DFT results

r²SCAN predicts that Ga2InZn (P4/mmm, No. 123) has an electrons per atom (filled shells, Zn 3d) of 9.9, a band centre from the Fermi level (filled shells, Zn 3d) of -7.78 eV, an electrons per atom (filled shells, In 5s) of 1.2, a band centre from the Fermi level (filled shells, In 5s) of -4.64 eV, an electrons per atom (filled shells, In 5p) of 1.7 and a band centre from the Fermi level (filled shells, In 5p) of -4.38 eV. r²SCAN predicts that PuCu2Rb2S4 (C2/m, No. 12) has an electrons per atom (filled shells, Rb 4p) of 6.0, a band centre from the valence band top (filled shells, Rb 4p) of -11.46 eV, an electrons per atom (filled shells, Cu 3d) of 9.7, a band centre from the valence band top (filled shells, Cu 3d) of -1.97 eV, an electrons per atom (filled shells, Pu 6d) of 2.4 and an electrons per atom (filled shells, Pu 5f) of 5.1. r²SCAN predicts that Co2Fe13 (C2/m, No. 12) has an electrons per atom (filled shells, Fe 3d) of 6.8, a band centre from the Fermi level (filled shells, Fe 3d) of -2.38 eV, an electrons per atom (filled shells, Co 3d) of 7.8 and a band centre from the Fermi level (filled shells, Co 3d) of -2.53 eV. r²SCAN gives Pt6Ni3LaCa2 (R-3m, No. 166) an electrons per atom (filled shells, La 5d) of 2.2, a band centre from the Fermi level (filled shells, La 5d) of -3.30 eV, an electrons per atom (filled shells, La 4f) of 0.2, a band centre from the Fermi level (filled shells, La 4f) of -2.17 eV, an electrons per atom (filled shells, Ni 3d) of 8.9 and a band centre from the Fermi level (filled shells, Ni 3d) of -1.54 eV. r²SCAN gives Cu3OF5 (P21) an electrons per atom (filled shells, Cu 3d) of 9.0, a band centre from the Fermi level (filled shells, Cu 3d) of -2.72 eV, an electrons per atom (filled shells, O 2p) of 5.0, a band centre from the Fermi level (filled shells, O 2p) of -2.69 eV, an electrons per atom (filled shells, F 2p) of 5.7 and a band centre from the Fermi level (filled shells, F 2p) of -4.66 eV. r2SCAN+rVV10 gives Y5Sb4Te (I4/mmm, No. 139) an electrons per atom (filled shells, Y 4d) of 2.0, a band centre from the Fermi level (filled shells, Y 4d) of -3.07 eV, an electrons per atom (filled shells, Sb 5s) of 1.5, a band centre from the Fermi level (filled shells, Sb 5s) of -9.56 eV, an electrons per atom (filled shells, Sb 5p) of 3.9 and a band centre from the Fermi level (filled shells, Sb 5p) of -2.68 eV. r2SCAN+rVV10 gives GaBiSe3 (Ama2, No. 40) an electrons per atom (filled shells, Se 4p) of 4.5 and a band centre from the valence band top (filled shells, Se 4p) of -2.19 eV. r²SCAN predicts that SnAlLa2 (Amm2, No. 38) has an electrons per atom (filled shells, La 5d) of 2.1, a band centre from the Fermi level (filled shells, La 5d) of -1.45 eV, an electrons per atom (filled shells, La 4f) of 0.1, a band centre from the Fermi level (filled shells, La 4f) of -1.20 eV, an electrons per atom (filled shells, Al 3p) of 2.1 and a band centre from the Fermi level (filled shells, Al 3p) of -1.58 eV. r²SCAN predicts that PtNiLa2 (Amm2, No. 38) has an electrons per atom (filled shells, La 5d) of 2.2, a band centre from the Fermi level (filled shells, La 5d) of -2.30 eV, an electrons per atom (filled shells, La 4f) of 0.2, a band centre from the Fermi level (filled shells, La 4f) of -2.02 eV, an electrons per atom (filled shells, Ni 3d) of 8.9 and a band centre from the Fermi level (filled shells, Ni 3d) of -1.60 eV. r2SCAN+U predicts that SrBiMn2O6 (Cm) has an electrons per atom (filled shells, Bi 6s) of 1.8, a band centre from the Fermi level (filled shells, Bi 6s) of -9.28 eV, an electrons per atom (filled shells, Bi 6p) of 1.3, a band centre from the Fermi level (filled shells, Bi 6p) of -4.30 eV, an electrons per atom (filled shells, Mn 3d) of 4.9 and a band centre from the Fermi level (filled shells, Mn 3d) of -4.40 eV. r²SCAN predicts that Ba3Si4P6 (P2_1/m, No. 11) has an electrons per atom (filled shells, Ba 5p) of 6.0, a band centre from the valence band top (filled shells, Ba 5p) of -13.42 eV, an electrons per atom (filled shells, Si 3p) of 2.5, an electrons per atom (filled shells, P 3p) of 4.2 and a band centre from the valence band top (filled shells, P 3p) of -2.46 eV. r²SCAN gives Ta2La3N5Se2 (I4/mmm, No. 139) an electrons per atom (filled shells, N 2p) of 4.1, a band centre from the valence band top (filled shells, N 2p) of -2.98 eV, an electrons per atom (filled shells, Se 4p) of 4.6 and a band centre from the valence band top (filled shells, Se 4p) of -1.97 eV. r²SCAN predicts that Cu2DyGe2 (I4/mmm, No. 139) has an electrons per atom (filled shells, Ge 4p) of 3.2 and a band centre from the Fermi level (filled shells, Ge 4p) of -3.66 eV. r2SCAN+U gives Cr3Sb(PO4)4 (Pm) an electrons per atom (filled shells, Cr 3d) of 4.0, a band centre from the valence band top (filled shells, Cr 3d) of -3.23 eV, an electrons per atom (filled shells, Sb 5s) of 1.8, a band centre from the valence band top (filled shells, Sb 5s) of -6.03 eV, an electrons per atom (filled shells, Sb 5p) of 1.2 and a band centre from the valence band top (filled shells, Sb 5p) of -6.03 eV. r²SCAN predicts that PdMoTi2 (Fm-3m, No. 225) has an electrons per atom (filled shells, Ti 3d) of 2.8, a band centre from the Fermi level (filled shells, Ti 3d) of -1.96 eV, an electrons per atom (filled shells, Mo 4d) of 5.7, a band centre from the Fermi level (filled shells, Mo 4d) of -1.71 eV, an electrons per atom (filled shells, Pd 4d) of 9.1 and a band centre from the Fermi level (filled shells, Pd 4d) of -4.31 eV. r2SCAN+U predicts that CoAs2Te2O10 (P-1, No. 2) has an electrons per atom (filled shells, Te 5s) of 1.5, a band centre from the valence band top (filled shells, Te 5s) of -8.75 eV, an electrons per atom (filled shells, Te 5p) of 1.8, a band centre from the valence band top (filled shells, Te 5p) of -5.07 eV, an electrons per atom (filled shells, O 2p) of 5.0 and a band centre from the valence band top (filled shells, O 2p) of -3.38 eV. r²SCAN predicts that Ba3Mg2PuO9 (P-3m1) has an electrons per atom (filled shells, Ba 5p) of 5.9, a band centre from the Fermi level (filled shells, Ba 5p) of -11.04 eV, an electrons per atom (filled shells, Pu 6d) of 1.8, a band centre from the Fermi level (filled shells, Pu 6d) of -4.20 eV, an electrons per atom (filled shells, Pu 5f) of 4.8 and a band centre from the Fermi level (filled shells, Pu 5f) of -2.76 eV. r²SCAN predicts that Ga4Zn3NiCa2 (P-4m2, No. 115) has an electrons per atom (filled shells, Ga 4p) of 3.0 and a band centre from the Fermi level (filled shells, Ga 4p) of -2.76 eV. r2SCAN+rVV10 gives C14H12CdN8S2 (P-1) an electrons per atom (filled shells, H 1s) of 0.7, a band centre from the valence band top (filled shells, H 1s) of -5.59 eV, an electrons per atom (filled shells, S 3p) of 4.4 and a band centre from the valence band top (filled shells, S 3p) of -2.09 eV. r²SCAN predicts that Ga3La5 (P4/ncc, No. 130) has an electrons per atom (filled shells, Ga 4p) of 2.2 and a band centre from the Fermi level (filled shells, Ga 4p) of -1.24 eV. r²SCAN predicts that In3Au2AgY3 (P-62m, No. 189) has an electrons per atom (filled shells, Y 4d) of 2.1, a band centre from the Fermi level (filled shells, Y 4d) of -2.47 eV, an electrons per atom (filled shells, Ag 4d) of 9.7, a band centre from the Fermi level (filled shells, Ag 4d) of -5.67 eV, an electrons per atom (filled shells, Au 5d) of 9.5 and a band centre from the Fermi level (filled shells, Au 5d) of -5.21 eV. r2SCAN+U+rVV10 gives VO(SO4)·6H2O (P-1) an electrons per atom (filled shells, O 2p) of 4.9 and a band centre from the valence band top (filled shells, O 2p) of -4.36 eV. r2SCAN+U gives CrAm2SbO7 (Imma) an electrons per atom (filled shells, Cr 3d) of 4.0, a band centre from the valence band top (filled shells, Cr 3d) of -3.25 eV, an electrons per atom (filled shells, Am 6d) of 1.1, a band centre from the valence band top (filled shells, Am 6d) of -5.17 eV, an electrons per atom (filled shells, Am 5f) of 6.3 and a band centre from the valence band top (filled shells, Am 5f) of -1.09 eV. r²SCAN predicts that Rh2YSi (P6_3/mmc, No. 194) has an electrons per atom (filled shells, Y 4d) of 2.0, a band centre from the Fermi level (filled shells, Y 4d) of -2.53 eV, an electrons per atom (filled shells, Rh 4d) of 8.4, a band centre from the Fermi level (filled shells, Rh 4d) of -2.86 eV, an electrons per atom (filled shells, Si 3p) of 2.7 and a band centre from the Fermi level (filled shells, Si 3p) of -4.09 eV. r²SCAN predicts that LaS2H2Br (P2_1/m, No. 11) has an electrons per atom (filled shells, La 5d) of 1.6, an electrons per atom (filled shells, La 4f) of 0.2, a band centre from the valence band top (filled shells, La 4f) of -1.48 eV, an electrons per atom (filled shells, H 1s) of 0.5, a band centre from the valence band top (filled shells, H 1s) of -4.76 eV and an electrons per atom (filled shells, S 3p) of 4.6. r2SCAN+rVV10 gives Bi2AuK2Rb3 (R-3m, No. 166) an electrons per atom (filled shells, Bi 6s) of 1.8, a band centre from the valence band top (filled shells, Bi 6s) of -9.73 eV, an electrons per atom (filled shells, Bi 6p) of 4.5 and a band centre from the valence band top (filled shells, Bi 6p) of -0.87 eV. r²SCAN predicts that Ti2V2C3 (C2/m) has an electrons per atom (filled shells, Ti 3d) of 2.8, a band centre from the Fermi level (filled shells, Ti 3d) of -2.90 eV, an electrons per atom (filled shells, V 3d) of 3.8, a band centre from the Fermi level (filled shells, V 3d) of -2.79 eV, an electrons per atom (filled shells, C 2p) of 3.3 and a band centre from the Fermi level (filled shells, C 2p) of -4.01 eV. r2SCAN+rVV10 gives TiPdSe2 (P2_1/c, No. 14) an electrons per atom (filled shells, Pd 4d) of 9.1, a band centre from the Fermi level (filled shells, Pd 4d) of -3.46 eV, an electrons per atom (filled shells, Ti 3d) of 2.7, a band centre from the Fermi level (filled shells, Ti 3d) of -2.71 eV, an electrons per atom (filled shells, Se 4p) of 4.5 and a band centre from the Fermi level (filled shells, Se 4p) of -3.39 eV. r2SCAN+rVV10 gives C11H22INO2 (P21) an electrons per atom (filled shells, C 2p) of 2.9, a band centre from the valence band top (filled shells, C 2p) of -5.19 eV, an electrons per atom (filled shells, H 1s) of 0.7, a band centre from the valence band top (filled shells, H 1s) of -5.41 eV, an electrons per atom (filled shells, O 2p) of 4.8 and a band centre from the valence band top (filled shells, O 2p) of -3.97 eV. r2SCAN+rVV10 predicts that K2Li4BiSb (Pmm2) has an electrons per atom (filled shells, Sb 5s) of 1.7, a band centre from the valence band top (filled shells, Sb 5s) of -8.31 eV, an electrons per atom (filled shells, Sb 5p) of 4.8 and a band centre from the valence band top (filled shells, Sb 5p) of -1.39 eV. r²SCAN gives TiBi2O5 (Cmcm, No. 63) an electrons per atom (filled shells, O 2p) of 5.0 and a band centre from the valence band top (filled shells, O 2p) of -2.79 eV. r2SCAN+rVV10 predicts that C8H4KNO2 (P2_1/c, No. 14) has an electrons per atom (filled shells, N 2p) of 3.9, a band centre from the valence band top (filled shells, N 2p) of -2.74 eV, an electrons per atom (filled shells, H 1s) of 0.7 and a band centre from the valence band top (filled shells, H 1s) of -5.53 eV.